Hf2V3Co in R-3m, at 5 GPa; r2SCAN; change in volume -2.667 %
Ru6PtNi2 in P-3m1, at 3 GPa; r2SCAN; change in volume -1.016 %